La3RhIn3Sn2(10-10) slab (space group P-62m), 13.3 Å thick layer; DFT-PBEsol; surface energy 0.88 J m⁻²
BaZn2Bi2 (space group P-3m1), (10-11) surface, 7.2 Å film; DFT-HSE06 (remark: doubtful: it includes the strain energy of another functional's geometry); surface energy 0.22 J m⁻²